{"formula": "aqueous Sn-O scission with F⁻ as the etching species (Sn(OH)₃-OSn(OH)₃ cluster for SnO₂)", "case": "plus 6 explicit H2O, etchant conc. 1 M, route beginning with attachment of the incoming group to the metal", "xc": "LC-ωPBE-D3(BJ)/SMD//B3LYP-D4", "remark": "this method missed its lab check; rough, as its top isn't a saddle; the metal has fewer neighbors than in many solids, so may react far more easily than its film; the metal may hold too few waters; ωB97M-V's barriers on metals are below measured ones; forms with a further bridge, which can be much lower, were left out", "Gibbs energy barrier at 25 °C (largest rise from the reactants or any minimum reached first) [kJ/mol]": 44.9, "log10 of the Eyring rate per bond in s⁻¹ (25 °C, 1 mol/L of etchant)": 4.9}
{"formula": "F on O's site in amorphous Ga-Zn oxide (Ga:Zn = 1:5)", "case": "mean over sites", "xc": "DD-PBE0", "remark": "a learned potential made the glass; not checked against measurements; some of its traps are shallow in r2SCAN, and may ionise in a larger cell", "transition level below conduction band (+1/-1) [eV]": 0.01}
{"formula": "AlSb:Cd (F-43m, N_Cd = 5.4×10²⁰ cm⁻³, 3.12% of Al sites)", "case": "periodic dopant array, charge state q = 0, cell fixed to the undoped r2SCAN+rVV10 lattice, no SOC", "xc": "r2SCAN", "remark": "not checked against measurements", "band velocity relative to the undoped band's (corrected for the array's band folding, at the Fermi surface)": 0.98, "spectral weight kept by the unfolded band (at the Fermi surface) [%]": 82, "share of the band on Cd (at the Fermi surface) [%]": 3.2, "share of the band on the replaced atom before doping (at the Fermi surface) [%]": 0.4}
{"formula": "ZnO in the flat-layer P6_3/mmc-type hexagonal structure (planarity imposed), cation sites 4.17% occupied by Hf and 4.17% vacant for charge neutrality", "case": "σ = 0, single SQS configuration, Zn₄₄Hf₂O₄₈", "xc": "r2SCAN+rVV10", "remark": "not checked against measurements", "lattice constant a [Å]": 3.425, "lattice constant c [Å]": 4.450}
{"formula": "Si–H oxidation reaction between SiH(OH)₂-H and CH3C(O)OOH in water", "case": "3 more waters included explicitly, 1 mol dm⁻³ etchant, oxidation proceeds stepwise", "xc": "ωB97M-V/C-PCM//B3LYP-D4", "remark": "this method missed its lab check", "Gibbs energy of the reactant complex relative to the separated reactants (25 °C) [kJ/mol]": 20.1, "Gibbs energy of the first transition state relative to the separated reactants (Si-O forms and 3 H transfers, 25 °C) [kJ/mol]": 82.5, "Gibbs energy of the first intermediate relative to the separated reactants (adduct, 25 °C) [kJ/mol]": 38.4, "Gibbs energy of the second intermediate relative to the separated reactants (adduct, 25 °C) [kJ/mol]": 78.1, "Gibbs energy of the third transition state relative to the separated reactants (H-O forms, Si-H breaks and O-O breaks, 25 °C) [kJ/mol]": 106.3, "Gibbs energy of the product complex relative to the separated reactants (25 °C) [kJ/mol]": -438.0}
{"formula": "amorphous In-Zn oxide (In:Zn = 1:5)", "case": "Zn atom (bonded to 4 O; 3.95 Å from the defect) at an O vacancy (charge 0; the missing O was bonded to 1 In and 3 Zn; nearest metals Zn at 1.3 Å, Zn at 1.5 Å, Zn at 2.1 Å, In at 2.6 Å and In at 3.4 Å)", "xc": "r2SCAN", "remark": "such values missed their lab check; a learned potential made the glass; includes a lasting rearrangement of the glass", "quadrupole coupling C_Q of ⁶⁷Zn [MHz]": 24.1, "field-gradient asymmetry η": 0.44}
{"formula": "reaction NiCp(NO)* → Ni(cyclo[CCHCHCHCH])(NO)* + H* on Ni-terminated δ-Ni2Si(100) (axes b < a < c) precovered with 15.3 Si per nm²", "case": "slab area 1.05 × 10⁻¹⁴ cm² per cell", "xc": "optB88-vdW//rev-vdW-DF2", "remark": "this method puts whole depositions too far uphill; the surface itself rearranges; an adsorbed state may be short-lived", "reaction energy (each species adsorbed separately) [eV]": -0.41}
{"formula": "vacancy-compensated 12.5 cation% La-doped HfO₂ in the polar Pca21 structure (3.12% of O sites vacant, layer-by-layer dopant filling of adjoining cation planes stacked along a)", "case": "stress-free Hf₂₈La₄O₆₂ supercell, uniform polarization switching through the Pbcm phase, oxygen passing through the cation planes", "xc": "PBEsol", "remark": "not checked against measurements; includes an atom's hop to another site", "switching barrier [meV per formula unit]": 171.9, "energy of the reversed state relative to the start, with the dopants left in place [meV per formula unit]": 0.0, "spontaneous polarization (half the charge switched along c) [μC/cm²]": 62.1}